DFT-PBEsol run on Ca2Mg2OF6 in Pmmn, +2% biaxial strain in the (001) plane, other dimensions held (remark: doubtful) finished: hole mass (harmonic mean over directions) = 8.236 m_e
DFT-PBE run on W2S3Se, atomically thin sheet, strained +4% along both in-plane axes finished: hole mass (harmonic mean over directions) = 1.339 m_e, energy relative to the unstrained cell = 45.43 meV/atom, mean in-plane stress, positive in tension = 5.711 N/m
DFT-PBE run on Be2Cd2SeTe3 in R3m finished: hole mass (harmonic mean over directions) = 0.316 m_e, shear modulus (Hill average) = 21.86 GPa, Young's modulus (Hill average) = 56.52 GPa, elastic constant C11 = 72.73 GPa, elastic constant C12 = 27.69 GPa
DFT-PBE run on Ba2ZrPbO6 in No. 123 (remark: doubtful) finished: hole mass (harmonic mean over directions) = 1.203 m_e